Relaxed structures from a DFT study of these cases, among others:
- the reaction 1/2 N2(g) → N(surface) on initially bare RuAl(110), after adsorbing 1.0 N per nm²
- the reaction N(g) → N(surface) on initially bare RuAl(110), after adsorbing 1.0 N per nm²
- the reaction NH3(g) → N(surface) + 3/2 H2(g) on initially bare RuAl(110), after adsorbing 1.0 N per nm²
- the removal of one surface atom as Ru(g) on initially bare RuAl(110), after adsorbing 1.0 N per nm²
- the removal of one surface atom as Ru(g) on bare RuAl(110)
- the reaction 1/2 N2(g) → N(surface) on initially bare RuAl(110), after adsorbing 4.0 N per nm²
- the reaction N(g) → N(surface) on initially bare RuAl(110), after adsorbing 4.0 N per nm²
- the reaction NH3(g) → N(surface) + 3/2 H2(g) on initially bare RuAl(110), after adsorbing 4.0 N per nm²

They can include metastable forms and reference structures, such as a clean host or a free molecule. Learned potentials proposed many of the starting structures, and made any amorphous part.

The surface at one coverage (Al32NRu32, net moment 1.8 μB), relaxed in r2SCAN+rVV10 with the first 32 atoms held:
65
Lattice="11.9071 0 0 -5.9535 8.4196 0 0 0 26" pbc="T T F"
Al 1.488 0 2
Al 4.465 0 2
Al 7.442 0 2
Al 10.419 0 2
Ru 0 2.105 2
Ru 2.977 2.105 2
Ru 5.954 2.105 2
Ru 8.93 2.105 2
Al -1.488 4.21 2
Al 1.488 4.21 2
Al 4.465 4.21 2
Al 7.442 4.21 2
Ru -2.977 6.315 2
Ru 0 6.315 2
Ru 2.977 6.315 2
Ru 5.954 6.315 2
Ru 0 0 4.105
Ru 2.977 0 4.105
Ru 5.954 0 4.105
Ru 8.93 0 4.105
Al -1.488 2.105 4.105
Al 1.488 2.105 4.105
Al 4.465 2.105 4.105
Al 7.442 2.105 4.105
Ru -2.977 4.21 4.105
Ru 0 4.21 4.105
Ru 2.977 4.21 4.105
Ru 5.954 4.21 4.105
Al -4.465 6.315 4.105
Al -1.488 6.315 4.105
Al 1.488 6.315 4.105
Al 4.465 6.315 4.105
Al 1.488 0.004 6.193
Ru 0.004 2.098 6.181
Ru 2.973 2.098 6.181
Ru 5.956 2.119 6.222
Ru 8.928 2.119 6.222
Al -1.451 4.205 6.167
Al 1.488 4.211 6.217
Al 4.428 4.205 6.167
Al 7.442 4.206 6.168
Ru -2.982 6.294 6.209
Ru 0 6.318 6.189
Ru 2.977 6.318 6.189
Ru 5.958 6.294 6.209
Al -1.489 8.416 6.183
Al 1.488 8.414 6.196
Al 4.466 8.416 6.183
Al -4.465 6.438 8.248
Ru 2.999 0.023 8.292
Ru 11.885 0.023 8.292
Al 7.442 1.933 8.321
Al -1.475 2.101 8.264
Al 1.488 2.118 8.288
Al 4.452 2.101 8.264
Ru -0.034 4.202 8.305
Ru 3.011 4.202 8.305
Al -1.504 6.298 8.299
Al 1.488 6.281 8.292
Al 4.48 6.297 8.299
Ru -0.034 8.368 8.291
Ru 3.011 8.368 8.291
Ru 6.01 4.207 8.353
Ru 8.874 4.207 8.353
N 7.442 3.663 9.379

The surface at one coverage (Al32N4Ru32, net moment 2.7 μB), relaxed in r2SCAN+rVV10 with the first 32 atoms held:
68
Lattice="11.9071 0 0 -5.9535 8.4196 0 0 0 26" pbc="T T F"
Al 1.488 0 2
Al 4.465 0 2
Al 7.442 0 2
Al 10.419 0 2
Ru 0 2.105 2
Ru 2.977 2.105 2
Ru 5.954 2.105 2
Ru 8.93 2.105 2
Al -1.488 4.21 2
Al 1.488 4.21 2
Al 4.465 4.21 2
Al 7.442 4.21 2
Ru -2.977 6.315 2
Ru 0 6.315 2
Ru 2.977 6.315 2
Ru 5.954 6.315 2
Ru 0 0 4.105
Ru 2.977 0 4.105
Ru 5.954 0 4.105
Ru 8.93 0 4.105
Al -1.488 2.105 4.105
Al 1.488 2.105 4.105
Al 4.465 2.105 4.105
Al 7.442 2.105 4.105
Ru -2.977 4.21 4.105
Ru 0 4.21 4.105
Ru 2.977 4.21 4.105
Ru 5.954 4.21 4.105
Al -4.465 6.315 4.105
Al -1.488 6.315 4.105
Al 1.488 6.315 4.105
Al 4.465 6.315 4.105
Al 4.465 0.013 6.139
Al 10.419 0.013 6.139
Al 1.488 4.222 6.139
Al 7.442 4.222 6.139
Ru 0.018 2.106 6.228
Ru 2.959 2.105 6.228
Ru 5.971 2.106 6.228
Ru 8.913 2.105 6.228
Al -1.488 4.196 6.178
Al 4.465 4.196 6.178
Ru -2.959 6.315 6.228
Ru -0.018 6.315 6.228
Ru 2.995 6.315 6.228
Ru 5.936 6.315 6.228
Al -4.465 8.405 6.178
Al 1.488 8.405 6.178
Al 4.465 2.031 8.193
Al 10.419 2.031 8.193
Al 1.488 6.241 8.193
Al 7.442 6.241 8.193
Al 1.488 2.289 8.35
Al 7.442 2.289 8.35
Al -1.488 6.499 8.35
Al 4.465 6.499 8.35
Ru 0.075 0.037 8.379
Ru 2.902 0.037 8.379
Ru 6.028 0.037 8.379
Ru 8.856 0.037 8.379
Ru -2.902 4.247 8.379
Ru -0.074 4.247 8.379
Ru 3.051 4.247 8.379
Ru 5.879 4.247 8.379
N 1.488 0.642 9.426
N 7.442 0.642 9.426
N -1.488 4.852 9.426
N 4.465 4.852 9.426

The surface at one coverage (Al32N8Ru32, net moment 2.9 μB), relaxed in r2SCAN+rVV10 with the first 32 atoms held:
72
Lattice="11.9071 0 0 -5.9535 8.4196 0 0 0 26" pbc="T T F"
Al 1.488 0 2
Al 4.465 0 2
Al 7.442 0 2
Al 10.419 0 2
Ru 0 2.105 2
Ru 2.977 2.105 2
Ru 5.954 2.105 2
Ru 8.93 2.105 2
Al -1.488 4.21 2
Al 1.488 4.21 2
Al 4.465 4.21 2
Al 7.442 4.21 2
Ru -2.977 6.315 2
Ru 0 6.315 2
Ru 2.977 6.315 2
Ru 5.954 6.315 2
Ru 0 0 4.105
Ru 2.977 0 4.105
Ru 5.954 0 4.105
Ru 8.93 0 4.105
Al -1.488 2.105 4.105
Al 1.488 2.105 4.105
Al 4.465 2.105 4.105
Al 7.442 2.105 4.105
Ru -2.977 4.21 4.105
Ru 0 4.21 4.105
Ru 2.977 4.21 4.105
Ru 5.954 4.21 4.105
Al -4.465 6.315 4.105
Al -1.488 6.315 4.105
Al 1.488 6.315 4.105
Al 4.465 6.315 4.105
Al -1.494 4.211 6.092
Al 1.523 4.26 6.149
Al -1.523 8.37 6.149
Al 1.494 8.419 6.092
Al 10.476 0.03 6.153
Ru 2.977 2.105 6.214
Ru 5.931 2.052 6.249
Ru 0.023 2.158 6.249
Al 4.478 4.215 6.15
Al 7.385 4.179 6.153
Ru -2.996 6.275 6.241
Ru 5.954 6.315 6.177
Ru 2.996 6.354 6.241
Al -4.479 8.415 6.15
Ru 8.93 2.105 6.342
Ru 0 6.315 6.342
Al 4.407 1.941 8.187
Al 1.546 2.269 8.187
Al 7.346 6.25 8.171
Al 4.561 6.379 8.171
Al 7.308 1.787 8.305
Al -1.355 2.423 8.305
Al -1.648 5.996 8.28
Al 1.649 6.634 8.281
Ru 0.134 0 8.406
Ru 5.819 4.209 8.406
Ru 9.322 0.138 8.455
Ru 8.539 4.072 8.455
Ru 3.085 4.306 8.533
Ru 0.357 4.392 8.482
Ru -0.357 8.238 8.482
Ru -3.085 8.323 8.533
N -1.514 4.219 8.971
N 1.514 8.411 8.971
N 1.577 0.897 9.418
N 10.668 0.942 9.435
N 4.377 3.313 9.418
N 7.193 3.268 9.436
N 1.72 5.182 9.478
N -1.72 7.448 9.478

The surface at one coverage (Al32N8Ru32, net moment 0.1 μB), relaxed in r2SCAN+rVV10 with the first 32 atoms held:
72
Lattice="11.9071 0 0 -5.9535 8.4196 0 0 0 26" pbc="T T F"
Al 1.488 0 2
Al 4.465 0 2
Al 7.442 0 2
Al 10.419 0 2
Ru 0 2.105 2
Ru 2.977 2.105 2
Ru 5.954 2.105 2
Ru 8.93 2.105 2
Al -1.488 4.21 2
Al 1.488 4.21 2
Al 4.465 4.21 2
Al 7.442 4.21 2
Ru -2.977 6.315 2
Ru 0 6.315 2
Ru 2.977 6.315 2
Ru 5.954 6.315 2
Ru 0 0 4.105
Ru 2.977 0 4.105
Ru 5.954 0 4.105
Ru 8.93 0 4.105
Al -1.488 2.105 4.105
Al 1.488 2.105 4.105
Al 4.465 2.105 4.105
Al 7.442 2.105 4.105
Ru -2.977 4.21 4.105
Ru 0 4.21 4.105
Ru 2.977 4.21 4.105
Ru 5.954 4.21 4.105
Al -4.465 6.315 4.105
Al -1.488 6.315 4.105
Al 1.488 6.315 4.105
Al 4.465 6.315 4.105
Al 1.544 0.031 6.048
Al 7.42 0.045 6.103
Al 1.511 4.198 6.129
Al 4.459 4.242 6.144
Al 4.46 0.056 6.15
Ru 2.983 2.149 6.247
Al -1.504 4.149 6.183
Al 7.447 4.197 6.16
Ru -0.049 6.349 6.246
Al 4.393 8.415 6.234
Ru -0.012 2.046 6.274
Ru 8.949 2.098 6.278
Ru 5.918 2.167 6.277
Ru -2.988 6.324 6.26
Ru 2.947 6.319 6.337
Ru 5.987 6.345 6.269
N -0.429 4.83 7.707
Al 7.405 2.257 8.248
Ru -5.57 8.387 8.189
Ru 7.575 6.105 8.34
Ru 2.523 8.267 8.343
Ru -2.98 8.412 8.279
Ru -0.1 8.385 8.291
N 0.003 1.915 8.383
Al 4.471 2.106 8.354
Al 1.822 2.361 8.389
Ru 1.19 5.912 8.447
Ru -1.583 6.302 8.419
Ru 4.694 6.601 8.406
Al 10.057 1.72 8.742
Al 5.711 4.446 8.877
N 7.454 4.049 9.062
Al -0.231 3.673 9.243
N 2.9 6.497 9.202
N 1.554 3.975 9.448
N -1.535 7.941 9.486
N 4.47 3.401 9.651
Al -2.806 4.464 9.669
Al 3.2 4.642 9.657
N -1.755 3.087 9.998

The surface at one coverage (Al32N12Ru32, net moment 0.1 μB), relaxed in r2SCAN+rVV10 with the first 32 atoms held:
76
Lattice="11.9071 0 0 -5.9535 8.4196 0 0 0 26" pbc="T T F"
Al 1.488 0 2
Al 4.465 0 2
Al 7.442 0 2
Al 10.419 0 2
Ru 0 2.105 2
Ru 2.977 2.105 2
Ru 5.954 2.105 2
Ru 8.93 2.105 2
Al -1.488 4.21 2
Al 1.488 4.21 2
Al 4.465 4.21 2
Al 7.442 4.21 2
Ru -2.977 6.315 2
Ru 0 6.315 2
Ru 2.977 6.315 2
Ru 5.954 6.315 2
Ru 0 0 4.105
Ru 2.977 0 4.105
Ru 5.954 0 4.105
Ru 8.93 0 4.105
Al -1.488 2.105 4.105
Al 1.488 2.105 4.105
Al 4.465 2.105 4.105
Al 7.442 2.105 4.105
Ru -2.977 4.21 4.105
Ru 0 4.21 4.105
Ru 2.977 4.21 4.105
Ru 5.954 4.21 4.105
Al -4.465 6.315 4.105
Al -1.488 6.315 4.105
Al 1.488 6.315 4.105
Al 4.465 6.315 4.105
Al 4.474 0.005 6.128
Al 10.428 0.005 6.129
Al 1.505 4.235 6.141
Al 7.459 4.235 6.14
Al -4.476 8.4 6.068
Al 1.477 8.4 6.068
Al -1.496 4.175 6.24
Al 4.457 4.175 6.24
Ru -2.993 6.311 6.249
Ru -0.014 6.343 6.237
Ru 2.96 6.311 6.249
Ru 5.939 6.343 6.237
Ru 0.015 2.045 6.27
Ru 2.992 2.011 6.308
Ru 5.969 2.046 6.27
Ru 8.946 2.011 6.308
N 1.583 2.988 7.594
N 7.537 2.988 7.594
Ru -2.997 8.171 8.159
Ru 2.957 8.171 8.159
Ru -0.019 8.392 8.231
Ru 5.935 8.392 8.232
N -1.499 4.268 8.264
N 4.454 4.268 8.264
Ru 1.381 6.252 8.282
Ru 7.335 6.252 8.282
Ru -1.423 6.24 8.397
Ru 4.531 6.24 8.397
Al 0.11 3.567 8.779
Al 6.064 3.567 8.779
Al 1.752 1.594 9.1
Al 7.706 1.594 9.1
Al 2.868 3.882 9.106
Al 8.821 3.882 9.106
N -0.014 1.84 9.499
N 5.94 1.84 9.499
N 1.322 4.885 9.485
N 7.276 4.885 9.485
N -1.532 7.899 9.468
N 4.421 7.899 9.468
Al 4.303 1.312 9.957
Al 10.256 1.312 9.957
N 2.96 2.435 10.182
N 8.914 2.435 10.182

The surface at one coverage (Al32N16Ru32, net moment 1.2 μB), relaxed in r2SCAN+rVV10 with the first 32 atoms held:
80
Lattice="11.9071 0 0 -5.9535 8.4196 0 0 0 26" pbc="T T F"
Al 1.488 0 2
Al 4.465 0 2
Al 7.442 0 2
Al 10.419 0 2
Ru 0 2.105 2
Ru 2.977 2.105 2
Ru 5.954 2.105 2
Ru 8.93 2.105 2
Al -1.488 4.21 2
Al 1.488 4.21 2
Al 4.465 4.21 2
Al 7.442 4.21 2
Ru -2.977 6.315 2
Ru 0 6.315 2
Ru 2.977 6.315 2
Ru 5.954 6.315 2
Ru 0 0 4.105
Ru 2.977 0 4.105
Ru 5.954 0 4.105
Ru 8.93 0 4.105
Al -1.488 2.105 4.105
Al 1.488 2.105 4.105
Al 4.465 2.105 4.105
Al 7.442 2.105 4.105
Ru -2.977 4.21 4.105
Ru 0 4.21 4.105
Ru 2.977 4.21 4.105
Ru 5.954 4.21 4.105
Al -4.465 6.315 4.105
Al -1.488 6.315 4.105
Al 1.488 6.315 4.105
Al 4.465 6.315 4.105
Al -1.475 4.279 6.094
Al 1.475 4.279 6.094
Al 4.455 4.285 6.079
Al 7.452 4.285 6.079
Al -4.466 8.331 6.134
Al 4.466 8.331 6.134
Al -1.494 8.362 6.114
Al 1.494 8.362 6.114
Ru 0 1.973 6.271
Ru 2.974 1.987 6.275
Ru 5.954 2.002 6.271
Ru 8.933 1.987 6.275
Ru -2.951 6.317 6.341
Ru 0 6.335 6.315
Ru 2.951 6.317 6.341
Ru 5.954 6.307 6.35
N -1.475 2.987 7.476
N 1.475 2.987 7.476
N 4.455 3.035 7.5
N 7.453 3.035 7.5
Ru 0 8.399 8.222
Ru -2.961 8.35 8.257
Ru 2.961 8.349 8.257
Ru 5.953 8.326 8.265
Ru -1.368 6.074 8.602
Ru 1.367 6.074 8.603
Al 0 3.067 8.697
Al 2.947 3.124 8.679
Al 8.96 3.124 8.679
Al 5.954 3.177 8.668
Ru 4.374 5.965 8.655
Ru 7.534 5.965 8.655
N -2.875 4.929 9.116
N 2.875 4.929 9.116
N 5.954 5.015 9.062
N 0 4.848 9.19
N -4.45 7.638 9.514
N 4.45 7.638 9.514
N -1.467 7.701 9.543
N 1.467 7.701 9.543
N 0 1.783 10.011
N 2.966 1.851 10
N 8.941 1.851 10
N 5.954 1.976 10.057
Al 1.503 0.902 10.2
Al 10.404 0.902 10.201
Al 4.493 1 10.151
Al 7.414 1 10.151
